First-principles data

| Compound | Symmetry | Theory | Remark | Magnetic moment per atom [Bohr magnetons per atom] |
|---|---|---|---|---|
| FeTaSe₄ | Cmmm, No. 65 | r²SCAN+rVV10 | not the ground state | 0.6 |
| ThCr2Si2-type SrCo₂P₂ | I4/mmm, No. 139 | GGA-PBE | - | 0.2 |